{"formula": "an isolated pair of neutral Sr atoms", "case": "lowest electronic state found, spin-unrestricted", "xc": "scalar-relativistic LDA", "remark": "unlike r2SCAN's", "difference between the numbers of majority- and minority-spin electrons at 3 Å": 2}
{"formula": "an isolated pair of neutral Pd and Sb atoms", "case": "lowest electronic state found, spin-unrestricted", "xc": "scalar-relativistic r²SCAN", "difference between the numbers of majority- and minority-spin electrons at 1 Å": 1, "difference between the numbers of majority- and minority-spin electrons at 1.1 Å": 1, "difference between the numbers of majority- and minority-spin electrons at 1.2 Å": 3, "difference between the numbers of majority- and minority-spin electrons at 1.3 Å": 3, "difference between the numbers of majority- and minority-spin electrons at 1.4 Å": 3, "difference between the numbers of majority- and minority-spin electrons at 1.5 Å": 3}
{"formula": "isolated system of one neutral barium atom and one neutral lanthanum atom", "case": "spin-polarized (unrestricted), lowest state found", "xc": "scalar-relativistic r²SCAN", "difference between the numbers of majority- and minority-spin electrons at 2.4 Å": 3, "difference between the numbers of majority- and minority-spin electrons at 2.6 Å": 5, "difference between the numbers of majority- and minority-spin electrons at 2.8 Å": 5}
{"formula": "an isolated pair of neutral Zn and Sb atoms", "case": "lowest electronic state found, spin-unrestricted", "xc": "scalar-relativistic r²SCAN", "difference between the numbers of majority- and minority-spin electrons at 0.8 Å": 1, "difference between the numbers of majority- and minority-spin electrons at 0.9 Å": 1, "difference between the numbers of majority- and minority-spin electrons at 1 Å": 1, "difference between the numbers of majority- and minority-spin electrons at 1.1 Å": 1, "difference between the numbers of majority- and minority-spin electrons at 1.2 Å": 1, "difference between the numbers of majority- and minority-spin electrons at 1.3 Å": 1}
{"formula": "an isolated pair of neutral Br and Rh atoms", "case": "lowest electronic state found, spin-unrestricted", "xc": "scalar-relativistic LDA", "remark": "the basis may hold a barely bound electron too tightly; unlike r2SCAN's", "difference between the numbers of majority- and minority-spin electrons at 0.35 Å": 2, "difference between the numbers of majority- and minority-spin electrons at 0.4 Å": 0.00}
{"formula": "isolated system of one neutral chlorine atom and one neutral tin atom", "case": "spin-polarized (unrestricted), lowest state found", "xc": "scalar-relativistic r²SCAN", "difference between the numbers of majority- and minority-spin electrons at 0.25 Å": 1, "difference between the numbers of majority- and minority-spin electrons at 0.3 Å": 1, "difference between the numbers of majority- and minority-spin electrons at 0.35 Å": 1, "difference between the numbers of majority- and minority-spin electrons at 0.4 Å": 1, "difference between the numbers of majority- and minority-spin electrons at 0.45 Å": 3, "difference between the numbers of majority- and minority-spin electrons at 0.5 Å": 3}
{"formula": "isolated system of one neutral argon atom and one neutral cadmium atom", "case": "spin-polarized (unrestricted), lowest state found", "xc": "scalar-relativistic LDA", "remark": "unlike r2SCAN's", "difference between the numbers of majority- and minority-spin electrons at 0.4 Å": 2}
{"formula": "isolated system of one neutral tin atom and one neutral lutetium atom", "case": "spin-polarized (unrestricted), lowest state found", "xc": "scalar-relativistic MP2", "remark": "unlike r2SCAN's", "difference between the numbers of majority- and minority-spin electrons at 2.4 Å": 3}
{"formula": "an isolated pair of neutral Rb and Y atoms", "case": "lowest electronic state found, spin-unrestricted", "xc": "scalar-relativistic Hartree-Fock", "remark": "unlike r2SCAN's", "difference between the numbers of majority- and minority-spin electrons at 0.3 Å": 2, "difference between the numbers of majority- and minority-spin electrons at 0.6 Å": 2, "difference between the numbers of majority- and minority-spin electrons at 0.7 Å": 2, "difference between the numbers of majority- and minority-spin electrons at 0.8 Å": 2, "difference between the numbers of majority- and minority-spin electrons at 1 Å": 2, "difference between the numbers of majority- and minority-spin electrons at 1.1 Å": 6}
{"formula": "isolated system of one neutral technetium atom and one neutral lead atom", "case": "spin-polarized (unrestricted), lowest state found", "xc": "scalar-relativistic r²SCAN", "remark": "spin-contaminated, so the true ground state's may differ", "difference between the numbers of majority- and minority-spin electrons at 2 Å": 3, "difference between the numbers of majority- and minority-spin electrons at 2.2 Å": 3, "difference between the numbers of majority- and minority-spin electrons at 2.4 Å": 3}
{"formula": "isolated system of one neutral krypton atom and one neutral hafnium atom", "case": "spin-polarized (unrestricted), lowest state found", "xc": "scalar-relativistic r²SCAN", "difference between the numbers of majority- and minority-spin electrons at 0.35 Å": 0.00, "difference between the numbers of majority- and minority-spin electrons at 0.4 Å": 0.00, "difference between the numbers of majority- and minority-spin electrons at 0.45 Å": 2, "difference between the numbers of majority- and minority-spin electrons at 0.5 Å": 0.00, "difference between the numbers of majority- and minority-spin electrons at 0.6 Å": 0.00, "difference between the numbers of majority- and minority-spin electrons at 0.7 Å": 0.00}
{"formula": "isolated system of one neutral oxygen atom and one neutral calcium atom", "case": "spin-polarized (unrestricted), lowest state found", "xc": "scalar-relativistic LDA", "remark": "unlike r2SCAN's", "difference between the numbers of majority- and minority-spin electrons at 0.125 Å": 2, "difference between the numbers of majority- and minority-spin electrons at 0.15 Å": 2, "difference between the numbers of majority- and minority-spin electrons at 0.2 Å": 2, "difference between the numbers of majority- and minority-spin electrons at 0.25 Å": 2, "difference between the numbers of majority- and minority-spin electrons at 0.3 Å": 2, "difference between the numbers of majority- and minority-spin electrons at 0.35 Å": 2}